HISS gives Hf3Ti5C2N4 (P1) (remark: doubtful: it includes the strain energy of another functional's geometry) an energy of mixing ΔE_mix (reference states: Hf4CN2 and Ti4CN2, both in space group P1) of 33.16 meV atom⁻¹. r2SCAN meta-GGA predicts that C2Hf5N4Ti3 (P1, no. 1) (remark: doubtful) has an energy of mixing ΔE_mix (reference states: Hf4CN2 and Ti4CN2, both in space group P1) of 35.87 meV atom⁻¹.